We ran r2SCAN, averaged at 300 K, over all directions on the strontium cadmium zinc sulfide Sr₂CdZnS₄ (I-42m) and found that its mean hole mass is 1.86 mₑ.
When CaSn(BO3)2 (R-3) is calculated with r2SCAN, averaged at 300 K, over all directions, the mean hole mass is 3.27 mₑ.
We ran r2SCAN, averaged at 300 K, over all directions on ordered Mg₀.₂Zn₀.₈O (P3m1) and found that its mean hole mass is 2.18 mₑ.
We ran r2SCAN+rVV10, without spin-orbit coupling, averaged at 300 K, over all directions on Nd4O4S3 (Amm2) and found that its mean hole mass is 1.24 mₑ.
We ran r2SCAN+rVV10, without spin-orbit coupling, averaged at 300 K, over all directions on BiWSbO₆ (C2) and found that its mean hole mass is 2.57 mₑ.
When the sodium scandium hafnium oxide NaScHfO₄ (Pmc2₁) is calculated with r2SCAN+rVV10, averaged at 300 K, the mean hole mass is 1.95 mₑ.
We ran r2SCAN+rVV10, averaged at 300 K on zinc-blende GaP (F-43m) and found that its mean hole mass is 0.40 mₑ. As measured, it has a hole mass of 0.5 m_e (zincblende, 300 K).
When the strontium scandium oxide Sr₂Sc₂O₅ (Pbam) is calculated with r2SCAN, averaged at 300 K, over all directions, the mean hole mass is 3.66 mₑ.
When Mg₂Sn₂As₃P (C2) is calculated with r2SCAN+rVV10, without spin-orbit coupling, averaged at 300 K, over all directions, the mean hole mass is 0.49 mₑ.
When the strontium beryllium oxide Sr₃Be₂O₅ (P2₁/c) is calculated with r2SCAN+rVV10, averaged at 300 K, the mean hole mass is 2.56 mₑ.
We ran r2SCAN, averaged at 300 K, over all directions on SrLuCuS3 (Cmcm) and found that its mean hole mass is 0.99 mₑ.
When the yttrium bismuth oxide YBi₁₅O₂₄ (Pm) is calculated with r2SCAN, averaged at 300 K, over all directions, the mean hole mass is 3.98 mₑ.